Relaxed structures from a DFT study of N on O's site next to N on O's site in Y2O3 (Ia-3)

They can include metastable forms, forms that only their symmetry keeps from distorting, and reference structures, such as a clean host or a free molecule. Many lattices were held, and may come from another functional. Learned potentials proposed many of the starting structures, and made any amorphous part.

A supercell with the defect (2 N, 46 O and 32 Y atoms, charge +4), relaxed in r2SCAN:
80
Lattice="0 10.6089 0 0 0 -10.6089 -10.6089 0 0" pbc="T T T"
Y -5.32 0.044 -10.594
Y -2.694 2.328 -10.593
Y -10.598 5.259 -10.593
Y -5.295 5.277 -10.603
Y -7.77 8.212 -10.456
Y -10.361 0.57 -10.353
O -6.834 1.385 -9.555
O -3.791 3.951 -9.549
O -9.091 6.651 -9.535
O -9.603 3.701 -9.267
O -1.378 6.578 -9.157
O -4.286 6.815 -9.246
O -6.327 9.127 -9.178
O -9.298 9.577 -9.223
O -3.963 1.056 -9.094
O -1.16 1.485 -9.08
O -6.675 4.275 -9.116
Y -5.313 2.683 -8.274
Y -10.492 7.893 -8.195
Y -7.58 0.03 -7.905
Y -8.254 5.276 -7.934
Y -2.993 5.342 -7.946
Y -2.448 0.206 -7.705
Y -5.308 7.95 -7.572
Y -10.608 2.697 -7.535
O -1.108 9.202 -6.864
O -9.244 1.028 -6.826
O -1.369 4.302 -6.822
O -6.693 6.355 -6.783
O -6.335 1.492 -6.669
O -4.25 3.84 -6.687
O -3.969 9.586 -6.741
O -9.543 6.81 -6.646
O -9.096 3.923 -6.366
O -3.823 6.7 -6.354
O -6.821 9.245 -6.304
O -1.479 1.425 -6.228
Y -10.576 0.014 -5.295
Y -5.305 0.006 -5.254
Y -7.923 2.344 -5.32
Y -2.683 3.039 -5.279
Y -10.588 5.246 -5.324
Y -5.306 5.308 -5.3
Y -7.912 7.61 -5.265
Y -2.702 8.315 -5.33
O -1.514 6.645 -4.351
O -6.787 3.93 -4.259
O -3.78 1.378 -4.236
O -9.122 9.203 -4.099
O -9.54 1.501 -3.957
O -1.043 3.812 -3.931
O -6.338 6.806 -3.903
O -4.239 9.133 -3.871
O -1.368 9.533 -3.869
O -6.658 1.074 -3.799
O -3.93 4.273 -3.803
O -9.23 6.301 -3.845
Y -0.088 7.804 -3.233
Y -5.271 2.671 -2.987
Y -8.194 0.095 -2.735
Y -7.6 5.293 -2.657
Y -2.324 5.254 -2.683
Y -2.94 0.005 -2.628
Y -10.592 2.69 -2.353
Y -5.333 7.967 -2.316
O -9.236 4.277 -1.487
O -3.923 6.348 -1.511
O -1.014 6.77 -1.451
O -4.228 1.482 -1.371
O -6.313 3.824 -1.385
O -6.809 9.521 -1.433
O -1.253 1.016 -1.345
O -8.996 1.416 -1.115
O -1.494 3.927 -1.046
O -6.779 6.67 -1.022
N -10.088 9.005 -1.023
O -3.781 9.246 -0.959
N -0.545 8.782 -0.743
Y -2.783 7.507 -0.094
Y -7.878 3.056 -0.015

A supercell with the defect (2 N, 46 O and 32 Y atoms, charge +4), relaxed in HSE06:
80
Lattice="0 10.6089 0 0 0 -10.6089 -10.6089 0 0" pbc="T T T"
Y -5.312 0.041 -10.588
Y -2.693 2.325 -10.59
Y -10.595 5.264 -10.604
Y -5.298 5.27 -10.603
Y -7.754 8.21 -10.446
Y -10.355 0.595 -10.339
O -6.827 1.383 -9.553
O -3.793 3.947 -9.548
O -9.086 6.654 -9.533
O -9.598 3.706 -9.266
O -1.376 6.595 -9.163
O -4.285 6.804 -9.247
O -6.325 9.128 -9.172
O -9.301 9.577 -9.243
O -3.956 1.054 -9.091
O -1.156 1.494 -9.069
O -6.675 4.268 -9.116
Y -5.31 2.681 -8.275
Y -10.486 7.891 -8.197
Y -7.575 0.034 -7.902
Y -8.252 5.276 -7.934
Y -2.997 5.339 -7.944
Y -2.441 0.213 -7.692
Y -5.306 7.948 -7.568
Y -10.603 2.703 -7.529
O -1.102 9.211 -6.873
O -9.24 1.031 -6.823
O -1.369 4.296 -6.819
O -6.693 6.357 -6.779
O -6.339 1.491 -6.669
O -4.247 3.841 -6.686
O -3.963 9.586 -6.737
O -9.542 6.807 -6.649
O -9.095 3.926 -6.365
O -3.829 6.701 -6.357
O -6.819 9.244 -6.308
O -1.473 1.429 -6.222
Y -10.574 0.018 -5.291
Y -5.304 0.006 -5.256
Y -7.92 2.345 -5.32
Y -2.682 3.041 -5.275
Y -10.589 5.245 -5.328
Y -5.304 5.307 -5.298
Y -7.913 7.608 -5.266
Y -2.705 8.318 -5.333
O -1.516 6.643 -4.359
O -6.781 3.929 -4.255
O -3.783 1.376 -4.235
O -9.129 9.205 -4.09
O -9.534 1.501 -3.954
O -1.042 3.813 -3.928
O -9.232 6.304 -3.852
O -6.345 6.803 -3.904
O -4.244 9.134 -3.873
O -1.374 9.53 -3.877
O -6.655 1.075 -3.804
O -3.928 4.265 -3.806
Y -0.101 7.792 -3.249
Y -5.269 2.671 -2.987
Y -8.188 0.102 -2.741
Y -2.318 5.249 -2.682
Y -7.598 5.292 -2.658
Y -2.95 0.001 -2.631
Y -10.591 2.691 -2.348
Y -5.337 7.962 -2.317
O -9.234 4.273 -1.485
O -3.931 6.339 -1.514
O -1.024 6.763 -1.467
O -4.227 1.475 -1.368
O -6.319 3.824 -1.385
O -6.817 9.517 -1.427
O -1.251 1.018 -1.328
O -8.996 1.415 -1.112
O -1.488 3.923 -1.043
O -6.774 6.669 -1.023
N -10.114 9.016 -1.033
O -3.781 9.236 -0.967
N -0.554 8.805 -0.739
Y -2.793 7.486 -0.103
Y -7.876 3.057 -0.012

A supercell with the defect (2 N, 46 O and 32 Y atoms, charge +4), relaxed in PBEsol:
80
Lattice="0 10.6089 0 0 0 -10.6089 -10.6089 0 0" pbc="T T T"
Y -5.314 0.046 -10.592
Y -2.692 2.327 -10.595
Y -10.59 5.26 -10.583
Y -5.301 5.274 -10.6
Y -7.767 8.221 -10.455
Y -10.388 0.524 -10.392
O -6.817 1.388 -9.55
O -3.796 3.948 -9.546
O -9.09 6.656 -9.528
O -9.588 3.739 -9.251
O -1.378 6.584 -9.156
O -4.287 6.804 -9.241
O -6.327 9.134 -9.178
O -9.295 9.571 -9.222
O -3.95 1.062 -9.102
O -1.142 1.481 -9.095
O -6.675 4.269 -9.117
Y -5.308 2.682 -8.279
Y -10.487 7.89 -8.194
Y -7.578 0.036 -7.906
Y -8.254 5.279 -7.933
Y -2.998 5.34 -7.943
Y -2.433 0.213 -7.701
Y -5.308 7.953 -7.567
Y -10.599 2.7 -7.541
O -1.105 9.212 -6.861
O -9.236 1.038 -6.812
O -1.369 4.294 -6.813
O -6.691 6.362 -6.773
O -6.34 1.491 -6.671
O -4.246 3.847 -6.685
O -3.962 9.591 -6.741
O -9.537 6.803 -6.648
O -9.101 3.926 -6.365
O -3.828 6.704 -6.356
O -6.811 9.246 -6.311
O -1.471 1.433 -6.235
Y -10.574 0.024 -5.291
Y -5.304 0.01 -5.261
Y -7.922 2.346 -5.32
Y -2.68 3.046 -5.279
Y -10.587 5.25 -5.323
Y -5.305 5.311 -5.298
Y -7.91 7.609 -5.266
Y -2.701 8.324 -5.332
O -6.777 3.932 -4.252
O -1.506 6.652 -4.343
O -3.79 1.383 -4.236
O -9.125 9.216 -4.103
O -9.533 1.504 -3.951
O -1.045 3.823 -3.926
O -6.344 6.801 -3.901
O -4.241 9.139 -3.878
O -1.374 9.534 -3.88
O -6.66 1.082 -3.807
O -3.924 4.273 -3.806
O -9.228 6.313 -3.849
Y -0.085 7.818 -3.237
Y -5.271 2.675 -2.99
Y -8.192 0.103 -2.74
Y -7.596 5.296 -2.654
Y -2.319 5.257 -2.684
Y -2.954 0.005 -2.636
Y -10.593 2.698 -2.344
Y -5.336 7.967 -2.313
O -9.234 4.275 -1.475
O -3.925 6.346 -1.504
O -1.266 1.028 -1.36
O -4.225 1.479 -1.372
O -6.324 3.827 -1.383
O -1.018 6.771 -1.45
O -6.807 9.522 -1.432
O -9.009 1.413 -1.106
O -1.484 3.936 -1.045
O -6.771 6.673 -1.023
N -10.1 8.953 -0.984
O -3.795 9.239 -0.974
N -0.573 8.694 -0.734
Y -2.797 7.502 -0.09
Y -7.884 3.055 -0.006

A supercell with the defect (2 N, 46 O and 32 Y atoms, charge +4), relaxed in RPBE:
80
Lattice="0 10.6089 0 0 0 -10.6089 -10.6089 0 0" pbc="T T T"
Y -5.321 0.047 -10.599
Y -2.694 2.327 -10.596
Y -10.6 5.255 -10.585
Y -5.292 5.278 -10.601
Y -7.771 8.212 -10.46
Y -10.354 0.574 -10.355
O -6.841 1.382 -9.559
O -3.781 3.954 -9.551
O -9.086 6.645 -9.54
O -9.608 3.69 -9.27
O -4.292 6.823 -9.245
O -6.325 9.121 -9.184
O -9.3 9.582 -9.214
O -3.965 1.046 -9.095
O -1.16 1.49 -9.087
O -6.671 4.278 -9.108
O -1.382 6.583 -9.141
Y -5.31 2.68 -8.275
Y -10.492 7.896 -8.197
Y -7.581 0.03 -7.906
Y -8.253 5.278 -7.934
Y -2.991 5.343 -7.945
Y -2.442 0.198 -7.714
Y -5.31 7.949 -7.572
Y 0.001 2.696 -7.536
O -1.109 9.194 -6.868
O -9.248 1.021 -6.834
O -1.366 4.304 -6.828
O -6.694 6.352 -6.787
O -3.973 9.587 -6.755
O -6.333 1.498 -6.667
O -4.254 3.831 -6.683
O -9.549 6.819 -6.642
O -9.092 3.926 -6.363
O -3.82 6.697 -6.349
O -6.829 9.249 -6.299
O -1.488 1.418 -6.228
Y -10.575 0.01 -5.298
Y -5.302 0.006 -5.256
Y -7.923 2.344 -5.32
Y -2.684 3.037 -5.279
Y -10.588 5.248 -5.322
Y -5.307 5.307 -5.3
Y -7.913 7.612 -5.264
Y -2.701 8.317 -5.333
O -6.794 3.932 -4.261
O -1.518 6.647 -4.349
O -3.775 1.376 -4.239
O -9.121 9.204 -4.104
O -9.547 1.505 -3.963
O -1.041 3.808 -3.932
O -6.333 6.813 -3.905
O -4.24 9.128 -3.875
O -1.368 9.539 -3.867
O -6.656 1.069 -3.794
O -3.932 4.279 -3.796
O -9.232 6.299 -3.835
Y -0.088 7.808 -3.228
Y -5.271 2.671 -2.987
Y -8.195 0.09 -2.738
Y -7.6 5.295 -2.655
Y -2.324 5.256 -2.68
Y -2.935 0.006 -2.629
Y -10.591 2.691 -2.353
Y -5.331 7.969 -2.317
O -9.24 4.284 -1.49
O -3.92 6.353 -1.51
O -1.247 1.013 -1.354
O -4.232 1.49 -1.372
O -6.307 3.82 -1.382
O -1.01 6.775 -1.442
O -6.807 9.519 -1.444
O -8.981 1.415 -1.117
O -1.501 3.931 -1.041
O -6.784 6.667 -1.019
N -10.079 9.005 -1.008
O -3.769 9.258 -0.952
N -0.555 8.781 -0.742
Y -2.786 7.517 -0.085
Y -7.876 3.058 -0.014
